Calculations on Fm-3m Al(111) on P42/nmc ZrO2(101), fit 2 with r²SCAN+rVV10 (remark: this method failed a lab check: work of separation) yield a work of separation of 1.08 J/m².
Calculations on cubic PrCd (100)/tetragonal ZnSnAs2 (100) with r²SCAN+rVV10 (remark: this method failed a lab check: work of separation) yield a work of separation of 2.50 J/m².
Calculations on trigonal MgO2H2 (0001)/hexagonal WS2 (0001) with r²SCAN+rVV10 yield a work of separation of 0.310 J/m², a shortest interatomic distance across the interface of 2.76 Å and an interface dipole barrier of -0.386 eV.
With r²SCAN+rVV10, we obtain for tetragonal AgGaSe2 (101)/tetragonal AuI (001) a work of separation of 0.218 J/m², a shortest interatomic distance across the interface of 3.11 Å and an interface dipole barrier of 0.369 eV.
Calculations on cubic ZrOS (110)/tetragonal CuGaS2 (101) with r²SCAN+rVV10 yield a work of separation of 0.862 J/m², a shortest interatomic distance across the interface of 2.08 Å and an interface dipole barrier of -0.104 eV.
With r²SCAN+rVV10, we obtain for tetragonal BiOCl (001)/tetragonal Ca2ZnN2 (001) a work of separation of 0.604 J/m², a shortest interatomic distance across the interface of 2.94 Å and an interface dipole barrier of 2.30 eV.
With r²SCAN+rVV10, we obtain for hexagonal NbAu2 (11-20)/hexagonal MoN (10-10) a work of separation of 3.45 J/m², a shortest interatomic distance across the interface of 2.00 Å and a CPD of 0.760 eV.
Calculations on tetragonal HfSiO4 (101)/tetragonal InGaSb2 (100) [zincblende (110)] with r²SCAN+rVV10 yield a work of separation of 0.547 J/m², a shortest interatomic distance across the interface of 2.32 Å and an interface dipole barrier of -0.470 eV.
Calculations on hexagonal LaZn5 (10-10)/rhombohedral CaSnO3 (10-14), coincidence cell 2 with r²SCAN+rVV10 (remark: this method failed a lab check: work of separation) yield a work of separation of 2.08 J/m².
With r²SCAN+rVV10, we obtain for P63/mmc Na3As(0001) on P-3m1 BaMg2As2(0001) a work of separation of 0.736 J/m², a shortest interatomic distance across the interface of 2.63 Å and an interface dipole barrier of -1.42 eV.
Calculations on P4/mmm BaNb4O6(001) on Pnma TiB(001) with r²SCAN+rVV10 yield a work of separation of 3.10 J/m², a shortest interatomic distance across the interface of 1.92 Å and a CPD of -0.159 eV.
Calculations on Pbam Ca2SnO4(010) on Cm ScAl3N4(010) [wurtzite (11-20)] with r²SCAN+rVV10 yield a work of separation of 2.22 J/m², a shortest interatomic distance across the interface of 1.78 Å and an interface dipole barrier of -0.479 eV.
With r²SCAN+rVV10, we obtain for cubic Pb (100)/monoclinic Sb2AsS2 (20-1) (remark: this method failed a lab check: work of separation) a work of separation of 0.514 J/m².
With r²SCAN+rVV10, we obtain for cubic Au (111)/cubic Rh (111) a work of separation of 3.24 J/m², a shortest interatomic distance across the interface of 2.60 Å and a CPD of -0.103 eV.
With r²SCAN+rVV10, we obtain for Cmcm ZrSi2(001) on Cmcm TiSi2(021) a work of separation of 2.69 J/m², a shortest interatomic distance across the interface of 2.37 Å and a CPD of -0.412 eV.
Calculations on cubic MgAu (110)/W (100) [Im-3m], coincidence cell 4 with r²SCAN+rVV10 yield a work of separation of 3.10 J/m², a shortest interatomic distance across the interface of 2.66 Å and a CPD of 0.0379 eV.
Calculations on the CaWO4 (001)/Ir (111) interface with r²SCAN+rVV10 (remark: this method failed a lab check: a work of adhesion's change between two substrates) yield a work of separation of 0.660 J/m², an adhesion energy Wad (capped at twice the metal's surface energy) of 0.655 J/m² and a wetting angle θ of 141 deg.
With r²SCAN+rVV10, we obtain for P41212 Ti5Si4(001) on Pm-3m RbAu(110) (remark: this method failed a lab check: work of separation) a work of separation of 1.33 J/m².
Calculations on tetragonal WO3 (001)/tetragonal SnO (001) with r²SCAN+rVV10 yield a work of separation of 0.554 J/m², a shortest interatomic distance across the interface of 2.98 Å and an interface dipole barrier of 2.24 eV.
With r²SCAN+rVV10, we obtain for orthorhombic MgB4 (101)/TiO2 (100) [P42/mnm] a work of separation of 1.68 J/m², a shortest interatomic distance across the interface of 1.47 Å and an interface dipole barrier of -2.48 eV.
With r²SCAN+rVV10, we obtain for cubic ScNi2 (110)/tetragonal Hf3Si2 (100) a work of separation of 4.63 J/m², a shortest interatomic distance across the interface of 2.24 Å and a CPD of 0.788 eV.
With r²SCAN+rVV10, we obtain for P4/mmm FePt(101) on P-3m1 Ta2C(0001) a work of separation of 5.11 J/m², a shortest interatomic distance across the interface of 2.55 Å and a CPD of -0.196 eV.
Calculations on tetragonal YSi2 (103)/hexagonal Tm (0001) with r²SCAN+rVV10 yield a work of separation of 2.57 J/m², a shortest interatomic distance across the interface of 2.76 Å and a CPD of 0.864 eV.
With r²SCAN+rVV10, we obtain for monoclinic HfSe3 (10-1)/cubic Cs2SnCl6 (110), coincidence cell 2 a work of separation of 0.242 J/m², a shortest interatomic distance across the interface of 3.01 Å and an interface dipole barrier of 0.627 eV.